At the OFR2 level, tetragonal Mo2Mn [#139] (remark: not the ground state) shows a density of states within about 0.2 eV of the Fermi energy of 1.115 states/eV per atom, an avg. Fermi velocity vF of 3.638 10⁵ m/s, a spin polarization P close to the Fermi level of 48.89 % and a maximum local spin moment of 1.817 Bohr magnetons.
According to PBEsol, tetragonal Ag4SO5 [#87] has a density of states within about 0.2 eV of the Fermi energy of 0.488 states/eV per atom.
At the PBEsol level, RbNa2Bi [Cmcm] shows a density of states within about 0.2 eV of the Fermi energy of 0.140 states/eV per atom, an isotropic shear modulus μ (Hill approximation) of 4.49 GPa, a Hill-averaged Young's modulus of 11.47 GPa, an energy relative to the Fm-3m phase of 25.69 meV atom⁻¹, a VRH Poisson's ratio of 0.278 and a longitudinal sound velocity vl (polycrystalline) of 2.035 km s⁻¹.
At the rev-vdW-DF2+SOC level, L10 NiFe [#123] (+1.12% shear strain between [100] and [001]) shows a density of states within about 0.2 eV of the Fermi energy of 0.645 states/eV per atom, a maximum local spin moment of 2.493 Bohr magnetons and a max. abs. orbital moment on a single atom of 0.047 Bohr magnetons. Experiment gives unstrained Fe0.5Ni0.5 (alloy, Fm-3m) an ordered moment of 2.6 μB (for Fe, neutron diffraction and magnetometry).
According to LDA, AlZrSc5Sn [Amm2] has a density of states within about 0.2 eV of the Fermi energy of 1.636 states/eV per atom.
At the PBEsol level, monoclinic SrO4 [#10] (remark: doubtful: a missing or small moment may come from starting with too little spin, or none) shows a density of states within about 0.2 eV of the Fermi energy of 1.172 states/eV per atom.
At the rMS-RPBEl level, trigonal NbCr3Al2C2 [#156] (-3% biaxial strain in the (0001) plane, other dimensions held) (remark: doubtful: the average over energy may be far from the value at the Fermi level itself, and can even change the other way) shows a density of states within about 0.2 eV of the Fermi energy of 0.580 states/eV per atom.
At the r²SCAN level, orthorhombic Co2Ag3Ru3 [#38] shows a density of states within about 0.2 eV of the Fermi energy of 0.947 states/eV per atom, a spin polarization P close to the Fermi level of -2.65 % and a maximum local spin moment of 1.763 Bohr magnetons.
At the BLYP level, IrCo2CuAl4 [R-3m] shows a density of states within about 0.2 eV of the Fermi energy of 0.582 states/eV per atom.
According to r2SCAN+D3(BJ), orthorhombic VO2 [#42] (on the lattice of TaO2) has a density of states within about 0.2 eV of the Fermi energy of 0.178 states/eV per atom, an avg. Fermi velocity vF of 3.141 10⁵ m/s, a spin polarization P close to the Fermi level of 95.41 % and a maximum local spin moment of 0.956 Bohr magnetons.
According to MS-B86bl, orthorhombic Hf3NbCN2 [#44] has a density of states within about 0.2 eV of the Fermi energy of 0.420 states/eV per atom.
At the SOGGA level, tetragonal Co2Rh3Al3 [#123] shows a density of states within about 0.2 eV of the Fermi energy of 0.858 states/eV per atom, a spin polarization P close to the Fermi level of -63.99 % and a maximum local spin moment of 1.391 Bohr magnetons.
According to HSE06+D3(BJ), trigonal ZrTaSe2Te2 [#164] (at 0.5 GPa) has a density of states within about 0.2 eV of the Fermi energy of 0.374 states/eV per atom.
According to r2SCAN+rVV10, orthorhombic Nb2Ag [#69] (on the lattice of Mo2Ag) has a density of states within about 0.2 eV of the Fermi energy of 0.585 states/eV per atom and an avg. Fermi velocity vF of 5.330 10⁵ m/s.
At the AM05 level, orthorhombic W2Si3Ge [#38] shows a density of states within about 0.2 eV of the Fermi energy of 0.105 states/eV per atom.
At the r²SCAN level, tetragonal WRhNiAg [#99] shows a density of states within about 0.2 eV of the Fermi energy of 1.193 states/eV per atom and an avg. Fermi velocity vF of 2.770 10⁵ m/s.